DFT results

DFT-r2SCAN gives TaNbW2S5O3 (space group Cm) a density of states within about 0.4 eV of the Fermi level of 0.332 states/eV per atom and an energy of mixing from TaNbW2O8 and TaNbW2S8 in the Cmm2 structure of 126.8 meV/atom.
DFT-PBEsol gives TiWRh2 (space group P4/mmm) a density of states within about 0.4 eV of the Fermi level of 0.855 states/eV per atom.